crystal, space group, method, result
TcCeSr2O6, "P2_1/c, #14", r2SCAN meta-GGA, Tc NQCC (absolute value) 1.94 MHz; highest Tc NQR frequency 0.319 MHz
CrV3Se8, R-3m, r²SCAN+rVV10, average Bader charge of Cr 1.17 e; average Bader charge of V 1.41 e; average Bader charge of Se -0.68 e
Ga3Au2Y3, "Cmcm, #63", r2SCAN meta-GGA, number of electrons in occupied 4d states per Y atom 2.0; centre of gravity of the occupied Y 4d states with respect to the Fermi energy -2.28 eV; number of electrons in occupied 5d states per Au atom 9.5; centre of gravity of the occupied Au 5d states with respect to the Fermi energy -5.20 eV; number of electrons in occupied 4s states per Ga atom 1.2; centre of gravity of the occupied Ga 4s states with respect to the Fermi energy -6.51 eV
AlPd2Sc2, "C2/c, #15", r2SCAN meta-GGA, reflectance at 450 nm 43 %; reflectance at 550 nm 50 %; reflectance at 633 nm 59 %; reflectance at 650 nm 60 %
BeAg2GeSe4, "I-4, #82", r²SCAN shifted to the HSE06 gap, RI (long-wavelength limit) 2.74; ε∞ 7.52; real refractive index (589 nm) 3.21; Δn (long-wavelength limit) 0.042; birefringence at a wavelength of 589 nm 0.100; direct absorption onset at α = 1 μm⁻¹ 1.83 eV
AgSrO2, "P4/mmm, #123", r2SCAN meta-GGA, average Bader charge of Ag 0.80 e; average Bader charge of Sr 1.60 e; average Bader charge of O -1.20 e
C10H6N2S3, "P2_1, #4", r²SCAN+SOC, r2SCAN+SOC band gap 2.01 eV
MnTa2Si3, "P6_3/mmc, #194", r2SCAN meta-GGA, ΔEf -0.45 eV/atom
Hf2Ni3Si4, Cmce, r2SCAN meta-GGA, average Bader charge of Hf 1.55 e; average Bader charge of Ni -0.73 e; average Bader charge of Si -0.22 e
Rh3NiSr2Sb4, "P-4m2, #115", r2SCAN meta-GGA, density of states at the Fermi energy including spin-orbit interaction 0.55 per eV per atom
InNi2Nd2, "P4/mbm, #127", r2SCAN meta-GGA, "unscreened plasma frequency 3.57 eV; root-mean-square Fermi velocity 4.07 ×10⁵ m/s; figure of merit ρ0λ 16.7 ×10⁻¹⁶ Ω m²; ħω_p,min 3.21 eV; ħω_p (max) 4.19 eV; resistivity–mean free path product along the best axis 13.2 ×10⁻¹⁶ Ω m²"
HfBaLi2Cl8, "C2/m, #12", r²SCAN+rVV10, electron effective mass m* 2.90 m_e
Ir5CrP, "P4/mmm, #123", r2SCAN meta-GGA, bare intraband plasma frequency ħω_p 5.14 eV; lowest principal unscreened plasma frequency 4.83 eV; LSPR quality factor −ε′/ε″ (λ = 633 nm) 0.21; αs (opaque sample) 36 %; daylight transmittance of a 10 nm film 18 %; width of the hyperbolic frequency range 0.00 eV
Sc6P2S, "P2_1/c, #14", r2SCAN meta-GGA, "real permittivity ε′ at 633 nm 2.5; optical dielectric constant (imaginary part, 633 nm) 10"
Pd8Ge2Te, "C2/m, #12", r2SCAN meta-GGA, C_abs/V of a small sphere in water (400–700 nm) 19 μm²/μm³; C_abs/V of a small sphere in water (700–1350 nm) 5.8 μm²/μm³
AlY3N, "Cmcm, #63", r2SCAN meta-GGA, number of electrons in occupied 4d states per Y atom 1.8; centre of gravity of the occupied Y 4d states with respect to the Fermi energy -1.89 eV; number of electrons in occupied 3p states per Al atom 2.5; centre of gravity of the occupied Al 3p states with respect to the Fermi energy -1.39 eV; number of electrons in occupied 2p states per N atom 4.1; centre of gravity of the occupied N 2p states with respect to the Fermi energy -3.51 eV